DFT results

| Compound | Case | Theory | Remark | FM slab spin moment difference, coated minus uncoated [μB per molecule] |
|---|---|---|---|---|
| bare Ni(111) surface | ordered monolayer of the thiol C18H38S (R-SH → RS* + ½ H2, R = octadecyl), 2-molecule cell, 5.5 molecules/nm² | BEEF-vdW on rev-vdW-DF2 geometries | not checked against measurements; uncertain by about 0.2 μB | -0.3 |
| bare Co(0001) surface | ordered monolayer of the phosphonic acid C11H26NO3P (R-PO(OH)2 → RPO3H* + ½ H2, R = 11-aminoundecyl), 1-molecule cell, 4.76 molecules/nm² | rev-vdW-DF2 | not checked against measurements; uncertain by about 0.2 μB | 0.0 |